With DFT-r2SCAN, we obtain for an O atom (bonded to 2 In and 1 Zn at 1.93 to 2.18 Å) in amorphous indium zinc oxide with an atomic In:Zn ratio of 1:1 (sample 1, generated by quenching, no defect introduced) (remark: such values missed their lab check; a learned potential made the glass) a C_Q(¹⁷O) of -5.81 MHz and a η_Q of 0.84.